| Compound | Space group | Case | Theory | Remark | Surface energy per unit area [J m-2] |
|---|---|---|---|---|---|
| Ru3OsSi4 (11-20) surface | R-3m, No. 166 | - | r²SCAN | - | 1.8 |
| KBaCuO3 (111) surface | Pbca, No. 61 | - | r2SCAN+U | - | 0.4 |
| Mn2Al9C5N (0001) surface | P3m1, No. 156 | - | r²SCAN | - | 0.9 |
| MgMnSe2 (113) surface | P-4m2, No. 115 | - | r²SCAN | - | 0.7 |
| CsHgAlSe3 (010) surface | C2/c, No. 15 | - | r²SCAN | perhaps lowered by a distortion | 0.1 |
| Be2NiO3 | P-4m2 | (201) surface, no spin | r²SCAN | may be polar | 1.7 |
| TiTa2S6 (0001) surface | P-31m, No. 162 | - | r2SCAN+rVV10 | - | 0.2 |
| Ge5Te6 (100) surface | Cc, No. 9 | - | r²SCAN | may be polar | 0.2 |
| LiFePtO4 (211) surface | Imma, No. 74 | - | r²SCAN | may be polar | 1.3 |
| HfTi3O8 (101) surface | P-4m2, No. 115 | - | r2SCAN+rVV10 | - | 1.0 |
| Cu2Se (100) surface | P43212, No. 96 | - | r2SCAN+rVV10 | perhaps lowered by a distortion | 0.4 |
| VTc4Si3 (100) surface | I4/mcm, No. 140 | - | r²SCAN | - | 2.1 |
| AlWO4 (20-1) surface | C2/m, No. 12 | - | r2SCAN+U+rVV10 | - | 1.2 |
| LiSrPO4 | P63 | (10-11) surface | r²SCAN | - | 0.8 |
| Hg2WO4 (011) surface | Pc, No. 7 | - | r²SCAN | - | 0.6 |
| Mg4VO5 (0001) surface | R-3m, No. 166 | - | r2SCAN+U | - | 2.3 |